Computed values

Compound  Symmetry  Case  Method  Remark  Result
hydroxyl-covered monoclinic HfO2(001) with a bridging OH density of 7.6 × 10¹⁴ cm⁻²  -  surface Hf atom (bonded to 6 O, and to N of the adsorbate; 1.0 Å below the adsorbate-free surface's top heavy atom) beside intact adsorbed HfCp(NMe2)3, 0.95 nm⁻² coverage  PBEsol ΔSCF on r²SCAN+rVV10 geometries  its lab check passed, but had no case like this; partly dissociated, with a bond stretched by over 18%; its calibration, in a metal, may not carry over; at best metastable, as a reacted form is lower; less sure for a transition metal in a compound  Hf 4f7/2 core ionization energy (relative to the vacuum level of the surface with no adsorbate, calibrated using one experimental peak) 21.03 eV
pristine Pt(111)  -  ordered monolayer of the sulfonic acid C12H26O3S (R-SO3H → RSO3* + ½ H2, R = dodecyl), grafting density 3.75 molecules/nm², 1 per simulation cell  BEEF-vdW on rev-vdW-DF2 geometries  not checked against measurements  energy change per molecule on reaction of the gas with the uncoated surface (negative if energy is released) -0.88 eV; work function of the unfunctionalized surface 5.92 eV
Al3Pt2  P-3m1, no. 164  free-standing (0001) slab, 0.52 nm thick,, slab of 5 atomic layers cleaved to leave Al 0.97 Å above the underlying Pt plane on each face  r2SCAN meta-GGA  not checked against measurements  energy ΔE above the bulk crystalline phase (T = 0 K) 0.602 eV/atom; (E − E_bulk)/A at 0 K (A the nominal surface area) 1.57 J m⁻²
inward hopping of O atoms at the TiSi(210) surface with Si/Ti termination  -  axes b < c < a, 1.0 O atoms/nm², from its most stable site up to 2.15 Å deep to that 2.15 to 4.3 Å deep  r²SCAN+rVV10 + harmonic transition-state theory on rescaled rev-vdW-DF2 geometries and vibrations  not checked against measurements; a host atom moved far off its site  log₁₀ rate constant (s⁻¹) at 200 °C 0.2; log₁₀ rate constant (s⁻¹) at 300 °C 2.4; log₁₀ rate constant (s⁻¹) at 400 °C 4.0
alpha-Al2O3(0001) bearing 5.1 terminal OH/nm² and 5.1 bridging OH/nm²  -  etch step *Al + *OH + HBr(g) → *Al-Br + H2O(g) (HBr turning OH into H2O), lateral cell size: 1.37 nm²  r²SCAN+rVV10  not checked against measurements; a better way to the gas may need less; other bonds change too  desorption energy of the gas-phase product 1.04 eV
the aqueous oxidation of the Ge-Si bond of Ge(OH)F2-SiH3 (a cluster model of SiGe) by HO2⁻  -  3 further explicit waters, etchant at 1 mol/L, multistep oxidation  LC-ωPBE-D3(BJ)/SMD//B3LYP-D4  this method missed its lab check; the change with temperature is unreliable; ωB97M-V's barriers for Ge and SiGe are far above those from measured etch rates  base-10 logarithm of the per-bond Eyring rate in s⁻¹ at 80 °C and an etchant concentration of 1 mol L⁻¹ -1.6
W at the Σ9 (221)[1-10] symmetric tilt grain boundary in fcc Rh  -  occupying Rh lattice sites, 2.31 solutes per nm²  r²SCAN + Landauer transport  this method missed its lab check on pure metals' clean boundaries; may not be converged  excess specific resistance relative to the clean boundary 0.106 fΩ m²; resistance-area product 0.510 fΩ m²; ⟨R⟩, average electron reflection probability 53.5 %; G/A (Landauer) 1.049 ×10¹⁵ S/m²
C-type Y2O3  -  N_O–Si_Y center, charge +2, C1 symmetry, local vibrational mode: the 2nd highest of 5  r2SCAN meta-GGA  -  fractional contribution of the defect's silicon atom to the kinetic energy of the mode 0.41; fractional contribution to the kinetic energy of the mode from one oxygen atom located 1.67 Å from the defect silicon 0.40; fractional contribution to the kinetic energy of the mode from one oxygen atom located 1.68 Å from the defect silicon 0.10; fractional contribution of the defect's nitrogen atom to the kinetic energy of the mode 0.04; angle between ⟨110⟩ and the displacement of the defect Si atom 20 degrees
reaction SiH3N(CH3)2* → SiH2N(CH3)2* + H* on Si-terminated IrSi(011) (axes b < a < c) precovered with 2.5 CH2CHCH2 per nm²  -  periodic surface cell of 1.57 square nanometres  RPBE//rev-vdW-DF2  the layer rearranges into a higher form than its reference, and a lower one may exist; any barrier to entering the layer is left out  transition-state energy relative to the gas-phase reactant 1.53 eV
a-InGaZnO (In:Ga:Zn = 1:3:2)  -  O atom (bonded to 1 In, 1 Ga and 1 Zn; 2.85 Å from the defect) at interstitial H (charge -1; as H on metal; nearest metals In at 1.8 Å, In at 2.3 Å, Ga at 2.4 Å, Ga at 2.7 Å and Ga at 3.1 Å)  LAK on r²SCAN geometries  such values missed their lab check; a learned potential made the glass; usually not the lowest form at this charge; includes a lasting rearrangement of the glass  electric quadrupole coupling constant C_Q of the O-17 nucleus 3.75 MHz
a-InGaZnO (In:Ga:Zn = 1:2:1)  -  O atom (of those within 4 Å) whose 1s level changes most at an O vacancy holding one H (charge -1; with two electrons trapped on metals)  LAK ΔSCF on r²SCAN geometries  not checked against measurements; a learned potential made the glass; some sites may ionize in a larger cell; some sites aren't minima in HSE06; some sites include a lasting rearrangement of the glass; most sites are probably less stable than at charge +1  site-to-site variation (1σ) in the O 1s core-level shift across 28 sites 0.43 eV
WF6 on GaN(10-10) with full OH coverage of the top Ga atoms and full H coverage of the top N atoms (one per atom)  -  coverage 1.01 per nm², reacted: WOF6 (with O from the surface, on Ga)  r²SCAN+rVV10  not checked against measurements; other products may be lower  reactive adsorption energy relative to the gas-phase molecule (negative = exothermic) -1.51 eV
bare Ge(100), with buckled dimers (p(2×2))  -  band of the rock of CH3 bonded to N (the highest in wavenumber of 4 such; one mode per cell) at the reacting site after the step SiMe3(NMe2) → SiMe3* + NMe2*, 1.3 nm² cell  DFT (PBEsol)  not checked against measurements; the product may have lower forms  IR intensity per cell with the field normal to the surface 1.3 km/mol
α-quartz SiO2(0001), geminal silanol density 9.7 nm⁻², OH-to-Cl conversion 9.7 nm⁻²  -  recoil ejection of OSiCl3 from the surface, OSiCl3 recoiling as a unit along the outward normal, bound to the surface by 1 O–Si bond, its O initially 2.95 Å below the uppermost atom, 1.44 nm² supercell at 0 K  r2SCAN meta-GGA  -  bond length d_O–Si to the substrate before the impulse 1.62 Å; intragroup O-Si bond length before the kick 1.60 Å; mean Cl-Si bond length within the group before the kick 2.01 Å; Q_Bader(group) before recoil -0.82 e; q_Bader of the kicked O (before the kick) -1.62 e; pre-recoil average Bader net charge of the silicon atoms bonded to it 3.24 e
interfacial Al in the Ru(0001)/two-layer graphene coincidence supercell  -  one solute atom per 0.82 nm², matched at 13:16 surface cells, rotated by 13.9°, graphene strained by -1% and -1%  r²SCAN+rVV10  the same calculation in r2SCAN missed its lab check; an idealized interface, with no sites tried inside the graphene  Rice-Wang strengthening potency per solute atom for solute remaining on graphene after fracture (negative for an embrittler) 4.28 eV; ΔW_sep per area, solute on the graphene fracture surface 0.84 J m⁻²
[Ce(HPO4)(H2PO4)(H2O)4](aq)  -  pentagonal bipyramidal, doublet, ligand bound by 3 phosphoryl O, protonated at phosphoryl O ×3; ligand, in any protonation state: phosphate  B3LYP-D4/C-PCM with 12 explicit outer waters  -  Ce–O(ligand phosphoryl) bond distance (mean) 2.469 Å; d_avg(Ce–OH₂) 2.570 Å; number of H-bonds donated by the solute to the outer waters 7; number of hydrogen bonds accepted from outer-sphere water molecules 8